Calculated properties

[DFT-r2SCAN] Rh6Sn5Bi (space group P-6): shear modulus = 59 GPa, Young's modulus = 155 GPa
[r2SCAN+rVV10] CsTlIn₂Te₄ (space group C2/c, monoclinic): shear modulus = 7 GPa, Young's modulus = 19 GPa
[r2SCAN+U] Cu₄GeO₄ (space group P4₂/nmc, tetragonal): shear modulus = 17 GPa, Young's modulus = 45 GPa
[DFT-r2SCAN] CdV₄O₁₁ (space group Cmcm, orthorhombic): shear modulus = 21 GPa, Young's modulus = 53 GPa
[DFT-r2SCAN] GaAlO3 (space group R-3): shear modulus = 127 GPa, Young's modulus = 325 GPa
[DFT-r2SCAN] Si₂O(O₂)₃ (space group R-3m, rhombohedral): shear modulus = 25 GPa, Young's modulus = 66 GPa
[DFT-r2SCAN] TiBeSi (space group P6₃/mmc, hexagonal): shear modulus = 110 GPa, Young's modulus = 263 GPa
[DFT-r2SCAN] Ag₂BeSnS₄ (space group I-42m, tetragonal): shear modulus = 22 GPa, Young's modulus = 60 GPa
[DFT-r2SCAN] Lu3MgAs3Te (space group I-43m): shear modulus = 52 GPa, Young's modulus = 127 GPa
[DFT-r2SCAN] YAg3OIBr3 (space group P4/nmm): shear modulus = 10 GPa, Young's modulus = 27 GPa
[DFT-PBEsol] InWN2 (space group P-6m2): shear modulus = 84 GPa, Young's modulus = 216 GPa
[DFT-r2SCAN] WOs₂Ir (space group Cmcm, orthorhombic): shear modulus = 243 GPa, Young's modulus = 603 GPa
[r2SCAN+rVV10] LaYIn₂Bi₄ (space group Pm, monoclinic): shear modulus = 31 GPa, Young's modulus = 78 GPa
[r2SCAN+rVV10] ZnSb₂O₄ (space group C2/m, monoclinic): shear modulus = 24 GPa, Young's modulus = 60 GPa
[r2SCAN+rVV10] RbErCdCl₆ (space group P312, trigonal): shear modulus = 6 GPa, Young's modulus = 15 GPa
[DFT-r2SCAN] W₂CoNi₄ (space group C2/m, monoclinic): shear modulus = 91 GPa, Young's modulus = 245 GPa
[DFT-PBEsol] TbCuGeH₂ (space group P6₃/mmc, hexagonal): shear modulus = 86 GPa, Young's modulus = 206 GPa
[r2SCAN+U] Ni₄CoO₈ (space group R-3m, rhombohedral): shear modulus = 72 GPa, Young's modulus = 181 GPa
[r2SCAN+rVV10] ZnIn₆SiAs₂Se₉ (space group P3m1, trigonal): shear modulus = 15 GPa, Young's modulus = 39 GPa
[DFT-r2SCAN] CsRbCd₂Al₂Te₆ (space group C2/c, monoclinic): shear modulus = 9 GPa, Young's modulus = 25 GPa
[DFT-r2SCAN] Sc₂AsTe (space group R-3m, rhombohedral): shear modulus = 53 GPa, Young's modulus = 130 GPa
[r2SCAN+rVV10] SrSn₄Te₅ (space group I4, tetragonal): shear modulus = 23 GPa, Young's modulus = 57 GPa
[DFT-r2SCAN] TiNb₂O₃ (space group P4/mmm, tetragonal): shear modulus = 149 GPa, Young's modulus = 372 GPa
[r2SCAN+rVV10] Mg₃HgTe₄ (space group P-43m, cubic): shear modulus = 13 GPa, Young's modulus = 35 GPa
[DFT-r2SCAN] NaZnSnSb (space group P212121): shear modulus = 24 GPa, Young's modulus = 60 GPa
[r2SCAN+rVV10] In₂SbTe (space group P4/mmm, tetragonal): shear modulus = 29 GPa, Young's modulus = 75 GPa
[r2SCAN+rVV10] NaMoIO6 (space group P21212): shear modulus = 24 GPa, Young's modulus = 62 GPa
[r2SCAN+rVV10] KNbTe₂ (space group R3m, rhombohedral): shear modulus = 31 GPa, Young's modulus = 77 GPa
[r2SCAN+rVV10] RaPrCuS₃ (space group Pnma, orthorhombic): shear modulus = 34 GPa, Young's modulus = 88 GPa
[DFT-r2SCAN] Cs4HgGa12Sb6P4 (space group R3): shear modulus = 32 GPa, Young's modulus = 78 GPa
[r2SCAN+rVV10] NaMg₂Bi₂ (space group C2/m, monoclinic): shear modulus = 16 GPa, Young's modulus = 39 GPa
[r2SCAN+rVV10] MgHgSn₂As₄ (space group I-4, tetragonal): shear modulus = 25 GPa, Young's modulus = 64 GPa